Simulation summary

Crystal & Space group & Case & Method & Remark & He vibrational energy ħω (lowest of three modes, frozen host lattice) [meV] & Intermediate ħω of the three localized He modes in a rigid host lattice [meV] & Highest of the three localised-mode energies of helium (frozen host) [meV] \\
\hline
Ni3Al & Pm-3m & He trapped at a vacancy of Ni, He next to 4 Al and 8 Ni & r²SCAN & run without spin, though r2SCAN would give the crystal moments & 51 & 56 & 56 \\